Zr2Pt2GePb (R3m) by r2SCAN (remark: without LO-TO splitting) → top optical phonon 231 cm-1
SrLaNO (R3m) by PBEsol (remark: without LO-TO splitting) → top optical phonon 461 cm-1
orthorhombic Cu3ScS4 (Cmmm, No. 65) by PET-OMat-S (machine-learned potential) (remark: without LO-TO splitting) → top optical phonon 317 cm-1
cubic NaTl2AlF6 (Fm-3m, No. 225) by WC (remark: without LO-TO splitting) → top optical phonon 556 cm-1